Crystal, Space group, Functional, Density of states at the Fermi level [per eV per atom]
ScHf3P4, P2/c, r2SCAN, 0.35
Sr3AuN, Pm-3m, r2SCAN+rVV10, 0.49
ScRhSb2, P-3m1, r2SCAN, 0.40
LaC, C2/m, r2SCAN, 0.43
TaFe4Al3, P4/mmm, r2SCAN, 0.25
Mo2C (molybdenum hemicarbide), Pnnm, r2SCAN, 0.56
Zn2Al2Sn, I4/mmm, r2SCAN, 0.38
YCo2Al3, Cmcm, r2SCAN, 0.60
Mg5Rh2AgIn2, P4/mbm, r2SCAN, 0.32
Ca6Au5P, Immm, r2SCAN, 0.41
La6MnBi2, P-62m, r2SCAN+rVV10, 0.66
Mg14GaBi, Amm2, r2SCAN, 0.34
Pd8ZnSb2, C2/m, r2SCAN, 0.41
Cu8Au4Ga, Pmm2, r2SCAN, 0.26
FeCuZn6, P4/mmm, r2SCAN, 0.31
Cr5Rh6Pd, Immm, r2SCAN, 0.75
Mg5Rh4Ir, P4/mmm, r2SCAN, 0.52
SrAg2BS4, I-42m, r2SCAN, 0.38
NiAl2, I4/mcm, r2SCAN, 0.35
TbRhGe, Pnma, r2SCAN, 0.42
MnCrVSe4, Cm, r2SCAN, 0.34
Te3Se, C2/m, r2SCAN+rVV10, 0.51
Ba6PtAu2In, R3, r2SCAN, 0.73
Ta6RhAu, Pm-3, r2SCAN, 0.79